Computed values

## RuTi (Pm-3m, No. 221), Be diffusing by the vacancy mechanism, on Ti's site, paired with a vacancy of Ti
optB86b-vdW on r2SCAN geometries results
remark: not checked against measurements; an upper bound; activation energies built on it missed their lab check
migration barrier (in all three dimensions): 2.68 eV
top of the highest hop in which the guest moves (above the lowest guest-vacancy pair): 1.31 eV

## InP, antisite In on the P sublattice (In_P), net spin 2 μB at charge 0 and 1 μB at charge -1
HSE results
transition level above valence band (0/-1): 1.00 eV
transition level below conduction band (0/-1): 0.35 eV

## C11b WSi2 with Sn substituted on Si sites at the (112)[1-10] symmetric tilt grain boundary, most stable site, one solute atom per 0.82 nm²
r²SCAN results
shortest Sn-Si distance from the solute: 2.56 Å
shortest Sn-W distance from the solute: 2.77 Å
Bader charge of the Sn solute: 0.38 e
Voronoi volume of the Sn solute: 18.1 Å³

## amorphous In-Ga-Zn-O (In:Ga:Zn = 1:2:1), O atom (of a hydroxyl; neighbours Ga at 1.89 Å (which has 5 O), Zn at 2.00 Å (4 O); H at 0.976 Å; 0.98 Å from the defect) at interstitial H (charge +1; as a hydroxyl; nearest metals Ga at 2.4 Å, Zn at 2.6 Å, Ga at 2.7 Å, Ga at 3.3 Å and In at 3.4 Å)
r2SCAN ΔSCF results
remark: a learned potential made the glass; without the cell's charged background, about 0.2 eV higher per unit of positive charge
core-level O 1s binding-energy shift (relative to its element's mean in the defect-free film): 1.98 eV

## IrSi (Pnma, No. 62), Ar interstitial (Ar_i), most stable site, Ar next to 4 Ir and 5 Si, host Si/Ir displaced off the lattice sites
r²SCAN results
remark: rough, from a coarse k-mesh
relaxation volume: 30.3 Å³

## B-Ta2O5, Ti on the Ta site (Ti_Ta)
r2SCAN with HSE06 band edges results
remark: such peaks were too low in GaN; this method missed its lab check on levels
emission peak if radiative (electron capture at charge 0): 2.76 eV

## one Ir adatom at the triangular-microfaceted B step of the Ag(111) surface
transition-state theory on r2SCAN+rVV10 results
remark: this method missed its lab check on barriers; the adatom is metastable, as it's lower once it enters or rearranges the surface; functionals disagree on its spin; the prefactor is assumed, and may be tenfold off; only a scale, as the barrier is under 3 kT
rate per path of descending the step by exchange (25 °C): 1.2e+12 s⁻¹
rate per path of descending the step by exchange (100 °C): 1.2e+12 s⁻¹
rate per path of descending the step by exchange (250 °C): 1.2e+12 s⁻¹
rate per path of descending the step by exchange (400 °C): 1.2e+12 s⁻¹

## hydroxylated (101) face of α-cristobalite SiO2 with 4.9 OH nm⁻² present as single silanols, band of the umbrella of CH3 bonded to O (2 modes per cell) at the reacting site after the step O-Hf(OMe)3* + H2S → O-Hf(OMe)2(SH)* + MeOH (earlier: Hf(OMe)4 monomer binds at O-H and loses OMe as MeOH), 1.6 nm² cell
rev-vdW-DF2 results
remark: not checked against measurements; the product may have lower forms
infrared intensity (per cell, field normal to the surface): 0.3 km/mol